Ag(i) diffusion in columbium (#229) was studied in r2SCAN, where its silver Bader net charge in the minimum-energy state equals -1.20 e, its μ(Ag) in the lowest-energy state equals 0 μ_B, its ground-state relaxation volume equals 26.5 Å3 and its minimum Ag-Nb distance in the ground state equals 2.42 Å. Within r2SCAN, interstitial Ag in amorphous Ta39Al14N47 (initially placed in the largest voids and relaxed, averaged over sites) (remark: a learned potential made the glass) is found to have an Ag Bader charge in the transition state for the lowest-barrier migration hop of -0.10 e, a Bader volume of Ag at the saddle point of the lowest-barrier hop of 18.3 Å3, an atomic magnetic moment of Ag at the saddle of the minimum-barrier hop of 0 μ_B and a NN distance of Ag (saddle point, lowest-barrier hop) of 2.28 Å.